First-principles data

monoclinic indium gallium oxide InGaO3 in No. 8, uniaxially strained by -2.4% along [010] by DFT (PBE) => mean transverse strain 0.606 %
Ni3AgCu2Bi2 in Pmm2 by DFT (PBE) => density of states within about 0.2 eV of the Fermi level 0.623 states/eV per atom